## bare WC(0001), ending in W versus amorphous SiO2 with 4.1 OH per nm², initial uptake of MoCl5 after the inhibitor aniline (100 Pa; a layer with a one-molecule gap in each cell wherever it stays), precursor pressure at the surface 10 Pa
transition-state theory on optB88-vdW//r²SCAN+rVV10 (no better than guessing on published processes) results
remark: r2SCAN+rVV10 missed its lab check on sticking probabilities; first steps on ideal surfaces, not a film's selectivity; one patch of a glass that a learned potential made; the slab has a lower form; this approach missed its lab check on selectivity; uptake on SiO2 may be too low; uptake on WC(0001) is rough
lg of the uptake rate on WC(0001) relative to that on SiO2, at 250 °C: 0.0
lg of the uptake rate on WC(0001) relative to that on SiO2, at 400 °C: 0.4
lg of the uptake rate on WC(0001) relative to that on SiO2, at 550 °C: 1